formula & space group & theory & result \\
\hline
PdPS & P213 & DFT-r2SCAN & magnetic moment 0.0 μB per atom \\
Sc2CaTe2Br4 & C2/m & DFT-r2SCAN & formation energy -1.9 eV per atom \\
Rb2AgP & Cmcm & r2SCAN+rVV10 & volume 30 Å³ per atom \\
LaHTe & P4/nmm & r2SCAN+rVV10 & formation energy -1.4 eV per atom \\